DFT results

r2SCAN-D4/SMD//B3LYP-D4 run on splitting of Si(OH)3-OSi(OH)3 (model cluster for SiO2) at its Si–O bond by the HF2⁻ anion together with the NH4⁺ cation in aqueous medium, 3 further explicit waters, etchant at 1 mol/L, its parts already together, associative path (remark: this method missed its lab check; in ωB97M-V/SMD it lies below a neighboring minimum, so is no barrier from that side) finished: ΔG(separated reactants → TS2) at 25 °C with 2 H transfers in TS2 = 17.9 kJ/mol